Calculations on breakdown of HCOOH* into HCO* and OH* on an Mo(110) surface carrying a preadsorbed Br layer of 5.3 atoms per nm² (slab area 1.12 × 10⁻¹⁴ cm² per cell) with harmonic transition-state theory on r²SCAN+rVV10//rev-vdW-DF2 (remark: the same calculation in rev-vdW-DF2 missed its lab check on clean surfaces' barriers; the layer rearranges into a higher form than its reference, and a lower one may exist; any barrier to entering the layer is left out) yield a log10 of the reaction probability per collision from the gas (300 °C, if the layer doesn't block it) of 0.0.